DFT results

With r2SCAN-D4//ωB97X-D3(BJ), we obtain for gaseous RhCl5 (remark: the singlet is spin-contaminated, so the true gap may be twice this) an energy of the singlet relative to the triplet of 4.2 kJ/mol.